PBE0 gives Ga3Al5As4P4 (R3m) a theoretical min. direct gap of 2.717 eV.
evGW0@r²SCAN gives orthorhombic Ag2GeTe2Se (Cmc2_1) a theoretical min. direct gap of 0.629 eV.
TPSS predicts that ScInAlN3 (P3m1) (-2.25% uniaxial strain along [1-100], other dimensions held) has a theoretical min. direct gap of 2.170 eV.
DFT-LDA gives tetragonal magnesium boron nitride (P4/mmm) (at 5 GPa) a theoretical min. direct gap of 0.408 eV.
DFT-LDA gives tetragonal CaTaNO2 (P4mm) a theoretical min. direct gap of 1.963 eV. As measured, CaTaNO2 (perovskite, Pnma) has an optical gap of 2.4 eV (powder, from absorption onset wavelength, diffuse reflectance).
HSE06+D3(BJ) gives As4S7 (P-1) a theoretical min. direct gap of 0.872 eV.
r²SCAN gives SrLa2SnO6 (R3) (at 4 GPa) a theoretical min. direct gap of 4.744 eV.
DFT-LDA gives tetragonal NaH2N (P-42_1m) a theoretical min. direct gap of 2.744 eV.